Computed values

With PBEsol, we obtain for CaBr$_2$Cl$_2$ in P$\bar{1}$ (remark: doubtful) an electron effective mass m* of 0.93 m0. With AM05, we obtain for BeMg$_3$Te$_4$ in Cm an electron effective mass m* of 0.19 m0. With r2SCAN+D3(BJ), we obtain for Co$_2$AsPO$_8$ in P$\bar{1}$ an electron effective mass m* of 1.13 m0. With r2SCAN, we obtain for Cd$_4$PbS$_3$Te$_2$ in R3m an electron effective mass m* of 0.21 m0. Calculations on KHBr2 in C2/c with PBEsol yield an electron effective mass m* of 0.39 m0. With r2SCAN, we obtain for BaLuO$_6$Cl in P312 an electron effective mass m* of 0.61 m0. With r2SCAN+D3(BJ), we obtain for LiLa$_2$AuO$_2$Te$_2$ in P$\bar{4}$m2 an electron effective mass m* of 3.73 m0. With r2SCAN, we obtain for Mg$_6$Se$_5$O in P31m an electron effective mass m* of 0.24 m0. Calculations on LiLuS$_2$ in I4$_1$/amd with r2SCAN yield an electron effective mass m* of 0.36 m0. With r2SCAN, we obtain for Cu$_2$ZnHfS$_4$ in I$\bar{4}$2m (remark: doubtful) an electron effective mass m* of 0.68 m0. With r2SCAN, we obtain for magnesium gallium sulfide in Cmcm an electron effective mass m* of 0.27 m0. With N12, we obtain for Pb$_3$ZnS$_2$Te$_2$ in R3m an electron effective mass m* of 0.64 m0.